wurtzite GaN, complex formed by a N monovacancy and Ga-site Ge (VN–GeGa), charge +1, spin 1/2, about C3v symmetry, nucleus: Ga with 4 N at 1.94 to 1.95 Å, 5.2 Å from the atom with the most spin; r2SCAN on HSE06 geometries (remark: the isotropic part lacks core polarization; in a test radical the isotropic part was over 25% off the all-electron value); isotropic ⁶⁹Ga hyperfine coupling a -13.7 MHz; axial ⁶⁹Ga hyperfine coupling b (A∥ = a + 2b) 0.23 MHz